Ge6SiC (Cm) was studied in r2SCAN meta-GGA, where its energy of formation equals 0.27 eV per atom.

Within N12, Ge$_{2}$Ni$_{3}$Pd$_{3}$Si (P$\bar{6}$2m, no. 189) (remark: doubtful: it includes the strain energy of another functional's geometry) is found to have an energy of formation of -0.68 eV per atom.

Cd$_{2}$P$_{4}$Sr$_{3}$ (C2/m, no. 12) was studied in r2SCAN+D3(BJ)-ATM, where its energy of formation equals -0.98 eV per atom.

Al$_{4}$Au$_{3}$GaLa$_{2}$ (P$\bar{4}$m2, no. 115) was studied in DFT (PBEsol), where its energy of formation equals -0.75 eV per atom.